DFT results

| Crystal | Space group | Case | Functional | Remark | Result |
|---|---|---|---|---|---|
| orthorhombic PdAg2S | Cmcm, orthorhombic | - | MACE-MPA-0 (machine-learned potential) | - | formation energy per atom -0.12 eV/atom |
| MnPd2Al4 | R-3m | spins alternating (10-11) planes | PBEsol | - | mass density 6.015 g/cm^3; avg. NN distance r_NN 2.537 angstrom |
| tetragonal V6MoFe | P4/mmm, tetragonal | - | PBEsol | - | V/N 12.7 Å³ per atom |
| monoclinic C6H8I2N2Ni | P2/c, monoclinic | - | r2SCAN+rVV10 | doubtful | directionally averaged hole effective mass (harmonic mean) 3.988 m_e |
| monoclinic MgNiPt3S5O3 | Cm, monoclinic | - | PBEsol | - | theoretical band-gap energy 0.00 eV |
| LaAuTe2 | Pnnm | - | HSE06 | - | V/N 35.0 Å³ per atom |
| trigonal Pt2S3Te | P3m1, trigonal | - | rVV10 | - | lowest optical phonon frequency at Γ (imaginary shown as negative) 34.77 cm⁻¹ |
| TiRhAgSn | F-43m | - | MS1 | - | V/N 16.6 Å³ per atom |
| KCoSe2 | C2/c | - | PET-OMat-S (machine-learned potential) | not the ground state | shear modulus (VRH average) 6.54 GPa; Young's modulus (Voigt–Reuss–Hill average) 17.33 GPa; Poisson's ratio (Voigt–Reuss–Hill average) 0.325; longitudinal sound velocity v_l (polycrystalline) 2.514 km s⁻¹; polycrystalline transverse sound velocity 1.280 km s⁻¹; elastic Debye temperature θ_D 143.0 K |
| hexagonal delafossite YCuO2 | - | +1.2% biaxial strain in the (10-10) plane | optB88-vdW | - | theoretical direct band gap 2.727 eV |
| monoclinic HfZrSi2O8 | Cm, monoclinic | - | r2SCAN+rVV10 | doubtful: it includes the strain energy of another functional's geometry | formation energy per atom -3.33 eV/atom |
| orthorhombic scandium disilicide | Cmcm, orthorhombic | +4.5% shear strain between [010] and [100] | r2SCAN+D3(BJ) | - | average DOS within approximately ±0.2 eV of the Fermi level 0.349 states/eV per atom; E(ε) − E(0) 9.083 meV atom⁻¹; σ_shear 3.911 GPa |